DFT results

Calculations on monoclinic WTiCa₂O₆ [P2₁/c] (gap: HSE06, wavelength: 470, thickness: 500) with r2SCAN+U with independent particles and HSE06's gap, where absorption reaches 1 per μm (remark: by direct transitions alone, 0.64 eV above the indirect gap) yield a threshold energy hν for an absorption coefficient of 1 per micron of 1.21 eV. With r2SCAN+U with independent particles and r2SCAN+U's gap, where absorption reaches 1 per μm, we obtain for tetragonal Fe₈CoZn₃O₁₆ [P4̄m2] (remark: 1.00 eV above the gap) a threshold energy hν for an absorption coefficient of 1 per micron of 2.28 eV. With r2SCAN with independent particles and r2SCANh's gap, where absorption reaches 1 per μm, we obtain for SnWO4 [Pnna] (gap: own, wavelength: 589, thickness: 500) (remark: by direct transitions alone, 0.12 eV above the indirect gap) a threshold energy hν for an absorption coefficient of 1 per micron of 2.30 eV. Calculations on CuPt-ordered AlGaAs₂ with r2SCAN with independent particles and HSE06's gap, where absorption reaches 1 per μm yield a threshold energy hν for an absorption coefficient of 1 per micron of 1.75 eV. With r2SCAN with independent particles and HSE06's gap, where absorption reaches 1 per μm, we obtain for LuZn3P3 [P63/mmc] (gap: HSE06, wavelength: 589, thickness: 500) (remark: by direct transitions alone, 1.30 eV above the indirect gap) a threshold energy hν for an absorption coefficient of 1 per micron of 2.29 eV. With r2SCAN with independent particles and HSE06's gap, where absorption reaches 1 per μm, we obtain for monoclinic InHgCuTe₃ [Cc] a threshold energy hν for an absorption coefficient of 1 per micron of 0.83 eV. Calculations on cubic spinel In₂ZnO₄ with r2SCAN with independent particles and HSE06's gap, where absorption reaches 1 per μm (remark: 0.48 eV above the gap) yield a threshold energy hν for an absorption coefficient of 1 per micron of 3.46 eV. Calculations on tetragonal TaAlSr₂O₆ [P4/mmm] (gap: own, wavelength: 589, thickness: 500) with r2SCAN with independent particles and r2SCAN0's gap, where absorption reaches 1 per μm (remark: by direct transitions alone, 2.31 eV above the indirect gap) yield a threshold energy hν for an absorption coefficient of 1 per micron of 5.88 eV. With r2SCAN with independent particles and r2SCAN's gap, where absorption reaches 1 per μm, we obtain for cubic PaCsO₃ [Pm3̄m] (gap: own, wavelength: 589, thickness: 500) (remark: by direct transitions alone, 0.58 eV above the indirect gap) a threshold energy hν for an absorption coefficient of 1 per micron of 3.79 eV. Calculations on orthorhombic Ta₃O₇F [Cmm2] (gap: HSE06, wavelength: 450, thickness: 500) with r2SCAN with independent particles and HSE06's gap, where absorption reaches 1 per μm (remark: by direct transitions alone, 0.78 eV above the indirect gap) yield a threshold energy hν for an absorption coefficient of 1 per micron of 4.71 eV. With r2SCAN+U with independent particles and HSE06's gap, where absorption reaches 1 per μm, we obtain for LiMnTiO4 [Imma] (gap: HSE06, wavelength: 589, thickness: 50) (remark: by direct transitions alone, 0.11 eV above the indirect gap) a threshold energy hν for an absorption coefficient of 1 per micron of 2.73 eV. With r2SCAN with independent particles and HSE06's gap, where absorption reaches 1 per μm, we obtain for RaTiO3 [Amm2] (remark: by direct transitions alone, 0.49 eV above the indirect gap) a threshold energy hν for an absorption coefficient of 1 per micron of 4.65 eV. Calculations on monoclinic Sr₂GeO₄ [P2₁/c] with r2SCAN with independent particles and HSE06's gap, where absorption reaches 1 per μm (remark: 0.35 eV above the gap) yield a threshold energy hν for an absorption coefficient of 1 per micron of 5.83 eV. Calculations on tetragonal In₂MgTe₄ [I4̄] with r2SCAN+rVV10 with independent particles and HSE06's gap, where absorption reaches 1 per μm yield a threshold energy hν for an absorption coefficient of 1 per micron of 2.06 eV. With an independent-particle absorption spectrum (r2SCAN, shifted to HSE06's gap), we obtain for orthorhombic DyAsTe [Pnma] (remark: by direct transitions alone, 0.12 eV above the indirect gap) a threshold energy hν for an absorption coefficient of 1 per micron of 0.70 eV. Calculations on triclinic W₄Nb₃La₇O₃₀ [P1̄] with r2SCAN with independent particles and HSE06's gap, where absorption reaches 1 per μm yield a threshold energy hν for an absorption coefficient of 1 per micron of 5.00 eV. With r2SCAN with independent particles and HSE06's gap, where absorption reaches 1 per μm, we obtain for monoclinic YScO₄ [Cm] (remark: by direct transitions alone, 0.21 eV above the indirect gap) a threshold energy hν for an absorption coefficient of 1 per micron of 5.58 eV. Calculations on monoclinic WZnO₄ [P2/c] (gap: HSE06, wavelength: 589, thickness: 500) with r2SCAN with independent particles and HSE06's gap, where absorption reaches 1 per μm (remark: by direct transitions alone, 0.14 eV above the indirect gap) yield a threshold energy hν for an absorption coefficient of 1 per micron of 4.61 eV. Calculations on tetragonal InNaTe₂ [I4/mcm] with an independent-particle absorption spectrum (r2SCAN+rVV10, shifted to HSE06's gap) (remark: by direct transitions alone, 1.00 eV above the indirect gap) yield a threshold energy hν for an absorption coefficient of 1 per micron of 2.35 eV. With r2SCAN+U with independent particles and r2SCAN+U's gap, where absorption reaches 1 per μm, we obtain for alpha-MoMnO₄ [C2/m] (gap: own, wavelength: 589, thickness: 30) a threshold energy hν for an absorption coefficient of 1 per micron of 2.80 eV. Calculations on tetragonal Ga₂SiTe [I4̄2d] (gap: own, wavelength: 589, thickness: 500) with r2SCAN with independent particles and r2SCANh's gap, where absorption reaches 1 per μm (remark: by direct transitions alone, 0.41 eV above the indirect gap) yield a threshold energy hν for an absorption coefficient of 1 per micron of 1.93 eV. Calculations on triclinic CsAs₂Te₄ [P1̄] with r2SCAN+rVV10 with independent particles and HSE06's gap, where absorption reaches 1 per μm (remark: by direct transitions alone, 0.09 eV above the indirect gap) yield a threshold energy hν for an absorption coefficient of 1 per micron of 1.50 eV. Calculations on tetragonal Be₄CdTe₅ [I4̄m2] with r2SCAN with independent particles and HSE06's gap, where absorption reaches 1 per μm (remark: 0.90 eV above the gap) yield a threshold energy hν for an absorption coefficient of 1 per micron of 3.23 eV. With r2SCAN+U with independent particles and HSE06's gap, where absorption reaches 1 per μm, we obtain for K3V3O8 [P-3m1] (gap: HSE06, wavelength: 589, thickness: 500) a threshold energy hν for an absorption coefficient of 1 per micron of 2.92 eV.